Computed values

| crystal | space group | system | functional | remark | result |
|---|---|---|---|---|---|
| Au3 Pt1 | Pmmm, orthorhombic | neutral Pt antisite on the Au site (Pt_{Au}) (next to 8 Au and 4 Pt), 32-atom supercell | v2-sregTM | - | density of states within about 0.4 eV of the Fermi energy 0.459 states/eV per atom |
| Ir1 Ta1 | Pmma, orthorhombic | Cr substituting for Ir (Cr_{Ir}) (site 1 of 2), 1 in every 12 substituted | HSE | - | density of states within about 0.4 eV of the Fermi energy 0.588 states/eV per atom |
| Co1 Sn2 Y6 | P31m, trigonal | neutral Y antisite on the Sn site (Y_{Sn}), 27-atom supercell | OFR2 | - | density of states within about 0.4 eV of the Fermi energy 1.101 states/eV per atom |
| Al1 Au5 | P-62m, hexagonal | neutral Al vacancy (V_{Al}), 36-atom supercell | BEEF-vdW | - | density of states within about 0.4 eV of the Fermi energy 0.303 states/eV per atom |
| Ti3VWC5 | R3m | - | HSE | - | density of states within about 0.4 eV of the Fermi energy 0.274 states/eV per atom |
| Ge1 N1 Ti2 | R-3m, rhombohedral | - | LDA | - | density of states within about 0.4 eV of the Fermi energy 0.682 states/eV per atom |
| Ba3 O9 Sc1 Ti2 | P-3m1, trigonal | Sn substituting for Ti (Sn_{Ti}), 1 in every 4 substituted | GGA-PBEsol | - | density of states within about 0.4 eV of the Fermi energy 0.569 states/eV per atom; degree of spin polarisation around E_F -14.15 %; total spin magnetic moment of the cell 1.12 μ_B; largest on-site spin moment 0.129 μ_B |
| C6 Hf3 Nb1 Ta2 | P-3m1, trigonal | neutral Ta antisite on the Hf site (Ta_{Hf}) (site 2 of 2), 36-atom supercell | GGA-PBEsol | - | density of states within about 0.4 eV of the Fermi energy 0.278 states/eV per atom |
| L12 Pt3Ag | - | - | LDA | - | density of states within about 0.4 eV of the Fermi energy 0.917 states/eV per atom |
| Fe13 Ge3 | Pm-3m, cubic | Ag substituting for Fe (Ag_{Fe}) (site 2 of 4), 1 in every 26 substituted | OFR2 | - | density of states within about 0.4 eV of the Fermi energy 0.884 states/eV per atom; degree of spin polarisation around E_F -40.69 %; total spin magnetic moment of the cell 57.08 μ_B; largest on-site spin moment 2.606 μ_B |
| Ru1 Ta15 | Pm-3m, cubic | neutral Ru antisite on the Ta site (Ru_{Ta}) (site 4 of 4), 32-atom supercell | r²SCAN | - | density of states within about 0.4 eV of the Fermi energy 1.047 states/eV per atom |
| Al2 C2 Nb3 Zr1 | P3m1, trigonal | B substituting for C (B_{C}) (next to 3 Nb and 3 Zr), 1 in every 8 substituted | r2SCAN+D3(BJ) | - | density of states within about 0.4 eV of the Fermi energy 0.337 states/eV per atom |
| Ag1 Au3 Ca1 P2 | Amm2, orthorhombic | - | GGA-PBEsol | - | density of states within about 0.4 eV of the Fermi energy 0.203 states/eV per atom |
| L12 Ni3Sn | Pm-3m, cubic | Co substituting for Ni (Co_{Ni}), 1 in every 24 substituted | GGA-PBEsol | - | density of states within about 0.4 eV of the Fermi energy 0.893 states/eV per atom; degree of spin polarisation around E_F -9.95 %; total spin magnetic moment of the cell 1.371 μ_B; largest on-site spin moment 0.653 μ_B |
| cubic Mo4GaS8 | - | - | LDA | doubtful: the cells may differ in a second way, such as a distortion that only some of them made, so their differences needn't come from the stated change | density of states within about 0.4 eV of the Fermi energy 0.540 states/eV per atom |
| Ga4 La2 Sn1 Zn3 | C222, orthorhombic | Al substituting for Ga (Al_{Ga}) (site 2 of 3), 1 in every 12 substituted | r²SCAN | - | density of states within about 0.4 eV of the Fermi energy 0.276 states/eV per atom |